{"formula": "reaction Al(CH3CH(CH2)CH3)(iPr-amd)* → Al(CH3CH(CH2)CH3)* + iPr-amd* on Al-terminated Ni2Al3(10-11)", "case": "iPr-amd: N,N'-diisopropylacetamidinate", "xc": "rev-vdW-DF2", "remark": "this method missed its lab check", "forward barrier E_a,fwd, referenced to the adsorbed reactant [eV]": 1.09}